Calculated properties

[transition-state theory on optB88-vdW//r²SCAN+rVV10] methylated amorphous SiO2 (a model of SiOCH), with 2.8 Si-CH3 and 1.4 OH per nm², carrying the product of O-H* + Ru(PhEt)(Et-chd) → O-Ru(PhEt)(Et-chd·H)*, reaction Ru(PhEt)(Et-chd·H)* + H2 → Ru(Et-chd·H)(H2)* + PhEt (with further changes of bonds), at a gas pressure of 10 Pa, in a 1.45 nm² simulation cell (remark: not checked against measurements; a lower path may exist; a structure isn't fully relaxed; an unconfirmed saddle; one patch of a glass that a learned potential made; other bonds change too; the saddle may be that of another motion; the slab may have a lower form; with estimated vibrations): log10 of the net turnover frequency in s⁻¹ at 150 °C, neglecting competing reactions = -10.0, log10 of the net turnover frequency in s⁻¹ at 250 °C, neglecting competing reactions = -7.6, log10 of the net turnover frequency in s⁻¹ at 350 °C, neglecting competing reactions = -5.9, log10 of the net turnover frequency in s⁻¹ at 450 °C, neglecting competing reactions = -4.6